DFT results

When a V_Ti^0 center in rhombohedral K1 S2 Ti1 [R3m] (28-atom simulation cell, with respect to the elemental phases) is calculated with r2SCAN meta-GGA, the defect formation energy is 2.87 eV.
We ran DFT (PBEsol) on a B_C center in trigonal Au2 C1 N1 V4 [P-3m1] (sublattice concentration 1/4) and found that its ΔE_sub is 0.90 eV.
We ran r2SCAN+rVV10 on orthorhombic Ni1 O5 Ti2 [Cmcm] and found that its maximum spin magnetic moment on a single atom is 1.650 μ_B.
When hexagonal Mg1 Ni3 (0001) [P6_3/mmc] (d_slab = 8.2 Å) is calculated with HSE06 hybrid DFT (remark: doubtful), the magnetic moment per atom is 0.53 Bohr magnetons per atom.
When rhombohedral Cr3 Cu1 Te8 Ti1 [R3m] is calculated with SevenNet-l3i5 (machine-learned potential), the S-wave velocity of the polycrystalline material is 1.409 km/s and the elastic-constant Debye temperature T_D is 158.3 K.
We ran HISS on a V_Te^0 center in orthorhombic Se1 Te1 W1 [Pmmn] (24-atom supercell) and found that its theoretical maximum gap around the Fermi energy is 0.930 eV and its theoretical energy gap between occupied and unoccupied states is 0.930 eV.
When an In_Y^0 center (next to 2 In, 3 Te and 10 Y) in hexagonal In3 Te3 Y10 [P-62m] (32-atom simulation cell, with respect to the elemental phases) is calculated with r2SCAN meta-GGA, the defect formation energy is 1.17 eV.
We ran HISS on triclinic B2 Cl1 F9 Ni2 [P1] (near pair) (remark: not the ground state; doubtful: it includes the strain energy of another functional's geometry) and found that its energy of the pair relative to the two isolated defects is 0.919 eV.
When vanadium substituting for tungsten in tetragonal Al2 O6 W1 [P4_2/mnm] (sublattice concentration 1/4) is calculated with r2SCAN meta-GGA (remark: doubtful), the total spin magnetic moment of the cell is 0.393 μ_B and the maximum spin magnetic moment on a single atom is 0.096 μ_B.
We ran HSEsol on the (111) surface of L12 PtNi3 [Pm-3m] (4.2 Å film) (remark: doubtful) and found that its work function Φ is 4.76 eV.
We ran HSE06 hybrid DFT on a (010) film of Sc3As2S (about 8 Å thick, with Al for the outermost Sc) and found that its work function Φ is 4.64 eV.
When tetragonal Ag2 Ru1 Sc3 (110) [P4/mmm] (d_slab = 9.2 Å) is calculated with HSE06 hybrid DFT, the theoretical E_gap is 0.00 eV.
When a neutral Zr-on-Al antisite (site 1 of 4) in YZr3Al8 [P3m1] (36-atom cell, from the pure elements) is calculated with DFT (PBEsol), the defect formation energy is 1.06 eV.
We ran HSE06 hybrid DFT on CaRhZn2 [Cmcm] and found that its V/N is 19.4 Å^3/atom.
We ran HSE03 on cubic Ag7 Al8 Ni1 [Pm-3m] and found that its V/N is 16.0 Å^3/atom.
We ran r2SCAN+SOC on a neutral Ga vacancy in GaAlBi2 [R3m] (28-atom cell, from the pure elements) (remark: doubtful: it includes the strain energy of another functional's geometry) and found that its defect formation energy is 0.87 eV.